r2SCAN+rVV10 run on bare (0001) face of ruthenium, (cyclopentadienyl)tris(dimethylamido)hafnium adsorbed on a full inhibitor layer of CF3COOH (bound by CF3COOH → C2O2F3* + ½ H2; 6.3 per nm²), 1.57 nm² cell (remark: the adsorbed precursor is ionized, so this holds only at about one per cell) finished: d_min(H_molecule–F_inhibitor) = 2.48 Å, Δz of the precursor's Hf from the undisturbed layer's top heavy atom, positive above it = 4.1 Å, Bader charge of the adsorbate = 0.42 e